Computed values

Mg2ZnWN4 (I-42m) / r²SCAN / m* of holes parallel to the (001) plane 1.2 m_0 / m*_h,∥c 2.4 m_0
CaCuHg2F8 (P-1) / r²SCAN / m_h* (∥ a) 4.4 m_0
CaV(AsO4)2 (C2/m) / r2SCAN+U / m_h* (∥ b) 3.4 m_0 / hole effective mass perpendicular to the bc plane 18 m_0
C10H16 (P-421c) / r2SCAN+rVV10 / m* of holes parallel to the (001) plane 2.5 m_0 / m*_h,∥c 7.3 m_0
BaSrAg2Te2F2 (P4mm) / r²SCAN / m* of holes parallel to the (001) plane 0.47 m_0 / m*_h,∥c 46 m_0
YScW2N6 (C2/c) / r²SCAN / valence-band hole effective mass at an angle of 15° to the reciprocal axis c* 0.68 m_0 / hole mass 15° off the a-axis 1.3 m_0 / m_h* (∥ b) 1.8 m_0
lithium hexafluorogermanate (P42/mnm) / r²SCAN / m* of holes parallel to the (001) plane 3.8 m_0 / m*_h,∥c 5.1 m_0
SrGe7N10 (Pc) / r²SCAN / valence-band hole effective mass at an angle of 5° to the reciprocal axis a* 4.1 m_0 / m_h* (∥ b) 5.8 m_0 / hole effective mass m_h* at 5° from [001] 18 m_0
Na2ZrGeS5 (Cmc21) / r²SCAN / m_h* (∥ a) 0.44 m_0 / m*_h,∥c 36 m_0
Li5Pt2H9 (I4/mcm) / r²SCAN / m* of holes parallel to the (001) plane 2.1 m_0 / m*_h,∥c 0.93 m_0
SrHfSi3O9 (P-6c2) / r²SCAN / m* of holes parallel to the (001) plane 10 m_0 / m*_h,∥c 1.3 m_0
MnTaO5 (Pnma) / r2SCAN+U / m_h* (∥ b) 2.4 m_0 / m_h* (∥ a) 6.1 m_0 / m*_h,∥c 12 m_0